Calculated properties

At the r²SCAN+rVV10 level, the (101) surface of Ba3Sb4 (Fdd2) (ending in Sb over Sb and 2 Ba) shows a work function φ of 3.6 eV.

At the r2SCAN meta-GGA level, the (0001) surface plane of rhombohedral Zr<sub>5</sub>C<sub>3</sub>As<sub>2</sub> (R-3m, #166) (Zr termination above C) shows a work function φ of 4.4 eV.